First-principles data

Calculations on the nitrogen–sulfur complex (Nᵢ–S_{C}) in 4H-SiC (hexagonal C site, spin moment 1 μB in charge state 0 and 0 μB in charge state -1, metastable in charge state 0) with r²SCAN (remark: one charge is never the lowest (negative U); from an extrapolated curve; such barriers missed their lab check, and real ones can be far lower) yield a classical electron trapping barrier from configuration-coordinate potential energy curves, defect charge 0 before capture of 0.26 eV. Calculations on the vacancy–sulfur complex (V_{N}–S_{N}) in α-GaN (total magnetic moment 0 μB for q = +2 and 1 μB for q = +1) with HSE (remark: the pair isn't bound at some charges; from an extrapolated curve; such barriers missed their lab check, and real ones can be far lower) yield a classical electron trapping barrier from configuration-coordinate potential energy curves, defect charge +2 before capture of 0.01 eV. With DD-r2SCAN, we obtain for Tc on Si's site in diamond cubic Si [Fd-3m] (net spin 2 μB at charge +1 and 1 μB at charge 0) (remark: such barriers missed their lab check, and real ones can be far lower) an Eb,p (classical, CC diagram, q = 0 before capture) of 0.00 eV and a ΔEb for h⁺ capture (Marcus), initial charge state 0 of 0.00 eV. With DD-r2SCAN, we obtain for the nickel interstitial in m-HfO₂ (total magnetic moment 0 μB for q = +2 and 1 μB for q = +1) (remark: a lower electronic state was found; such barriers missed their lab check, and real ones can be far lower) a classical electron trapping barrier from configuration-coordinate potential energy curves, defect charge +2 before capture of 0.86 eV and a Marcus barrier for conduction-band electron capture by the +2 charge state of 0.79 eV. With HISS, we obtain for a tungsten-on-aluminum substitution in alpha-Al₂O₃ [No. 167] (total magnetic moment 3 μB for q = 0 and 2 μB for q = -1) (remark: a lower electronic state was found; a lower state was found; such barriers missed their lab check, and real ones can be far lower) a classical electron trapping barrier from configuration-coordinate potential energy curves, defect charge 0 before capture of 0.02 eV and a Marcus barrier for conduction-band electron capture by the 0 charge state of 0.01 eV.